Simulation summary

Calculations on cubic antiperovskite Ca3AuN with optB88-vdW yield a N(E) within ~0.2 eV of E_F of 0.519 states/eV per atom.